Computed values

GLLB-SC run on orthorhombic TlCl (space group Cmcm, orthorhombic), (100) plane strained biaxially by +1%, remaining dimensions unchanged (remark: doubtful) finished: me* = 0.35 m0; vs expt.: unstrained TlCl (phase not stated): electron mass = 0.551 m_e (polaron mass, at 5 K or lower, cyclotron resonance)
rev-vdW-DF2 run on triclinic H2SO3 (space group P1, triclinic) finished: me* = 1.51 m0
PBEsol+U run on MgZnSSe (space group P3m1), at 3 GPa finished: me* = 0.19 m0
PBE run on Sn2SSe3, atomically thin sheet (remark: doubtful) finished: me* = 0.34 m0